Computed values

Task: estimate the BEEF-vdW result for CoCuInBi(0 1 0) surface (space group Pmc2<sub>1</sub>, no. 26) (5.5 Å slab).
Answer: DOS within ~0.2 eV of E<sub>F</sub> 0.599 states/eV per atom and largest atomic spin magnetic moment 0.718 Bohr magnetons